WC predicts that Hf5ZrN6 [#189] has a D(E) averaged from about 0.4 eV below to about 0.4 eV above EF of 0.265 states/eV per atom.
DFT-PBEsol predicts that tungsten trisulphide [#191] (at 4 GPa) has a D(E) averaged from about 0.4 eV below to about 0.4 eV above EF of 0.526 states/eV per atom.
SCAN predicts that Si5C7 [#38] (at 1.5 GPa) has a D(E) averaged from about 0.4 eV below to about 0.4 eV above EF of 0.231 states/eV per atom.
rSCAN gives Zr6NbN7 [#166] (biaxial ε∥ = -1.5%, (0001) plane) a D(E) averaged from about 0.4 eV below to about 0.4 eV above EF of 0.316 states/eV per atom.
DFT-PBEsol predicts that PtNi2GeSi2 [#25] (at 4 GPa) has a D(E) averaged from about 0.4 eV below to about 0.4 eV above EF of 0.262 states/eV per atom.
DFT-PBEsol gives Hf4Zr3N7 [#166] a D(E) averaged from about 0.4 eV below to about 0.4 eV above EF of 0.300 states/eV per atom.
DFT-PBE predicts that HfNbVIrO8 [Pmmm] has a D(E) averaged from about 0.4 eV below to about 0.4 eV above EF of 0.433 states/eV per atom, a spin polarization around the Fermi energy of 47.16 % and a largest atomic spin magnetic moment of 1.261 μB.
DFT-PBEsol gives Nb3P [#121] (in the unit cell of Mo3P) a D(E) averaged from about 0.4 eV below to about 0.4 eV above EF of 0.764 states/eV per atom.